{"formula": "orthorhombic LaGa2Al4(100) slab", "sg": "Cmmm, orthorhombic", "case": "6.3 Å thick film", "xc": "r²SCAN+SOC", "work function [eV]": 3.98}
{"formula": "orthorhombic AuAg14Zn", "sg": "Amm2, orthorhombic", "case": "neutral interstitial H atom, 32-atom cell, μ_i = μ_i(pure element)", "xc": "PET-OMAD-S (machine-learned potential)", "formation energy [eV]": 0.58}
{"formula": "tetragonal Pb4STeSe2", "sg": "P4/mmm, tetragonal", "xc": "PBEsol", "Pb4STe3–Pb4SSe3 mixing energy (P4/mmm endmembers as reference) [meV per atom]": 10.24}
{"formula": "Li2PtAl", "sg": "F-43m", "xc": "HSE03", "remark": "doubtful", "average DOS within approximately ±0.4 eV of the Fermi level [states/eV per atom]": 0.322}
{"formula": "orthorhombic Ag2CuZn3(010) slab", "sg": "Cmmm, orthorhombic", "case": "6.3 Å thick film", "xc": "WC", "work function [eV]": 4.34}
{"formula": "trigonal Hf3S4Te2", "sg": "P3m1, trigonal", "case": "substitutional Ta on the Hf site (site 2 of 3), substitution level 1/12", "xc": "HSE06+D3(BJ)", "energy of substitution [eV]": 2.74}
{"formula": "tetragonal Au2Ag2SnBi", "sg": "I4mm, tetragonal", "case": "neutral antisite Au on the Bi sublattice, supercell of 30 atoms", "xc": "r2SCAN", "average DOS within approximately ±0.4 eV of the Fermi level [states/eV per atom]": 0.339}
{"formula": "rhombohedral CsEuS2(11-20) slab", "sg": "R-3m, rhombohedral", "case": "8.3 Å thick film", "xc": "r2SCAN", "EA [eV]": 4.05}
{"formula": "tetragonal Fe5PtPd2Ni2", "sg": "P4mm, tetragonal", "case": "substitutional Co on the Fe site (next to 4 Fe, 4 Ni and 4 Pd), 20% Co-doped", "xc": "PBEsol+DMFT", "maximum PM-phase persistent d-shell moment [Bohr magnetons]": 2.673, "max. d-shell μ_inst [Bohr magnetons]": 2.852}
{"formula": "Sc2MnPt9", "sg": "P4/mmm", "xc": "r2SCAN", "lattice parameter a [angstrom]": 3.955, "unit-cell edge length c [angstrom]": 11.88}
{"formula": "triclinic InGaBAs3", "sg": "P1, triclinic", "xc": "HSE06", "calculated largest energy gap near the Fermi level [eV]": 0.622, "calculated HOMO-LUMO energy gap ΔE_HL [eV]": 0.622}
{"formula": "Hf4SnSe9Te", "sg": "Cm", "case": "neutral Sn-on-Hf antisite (site 1 of 4), 30-atom cell, from the pure elements", "xc": "r²SCAN+rVV10", "remark": "doubtful: it includes the strain energy of another functional's geometry", "formation energy [eV]": 3.66}